- Ir$_9$LaCa$_2$ in R$\bar{3}$m, #166, 193Ir Mössbauer resonance: r²SCAN mean isomer shift against Ir metal 1.02 mm/s
- Y3Ir3Al in Cmcm, 193Ir Mössbauer spectrum: r²SCAN mean isomer shift against Ir metal 1.60 mm/s
- Sr3IrO6 in R-3, 193Ir Mössbauer spectrum: r²SCAN mean isomer shift against Ir metal 0.84 mm/s
- Sc2Ir3Zn in P-3m1, 193Ir Mössbauer spectrum: r²SCAN mean isomer shift against Ir metal 0.26 mm/s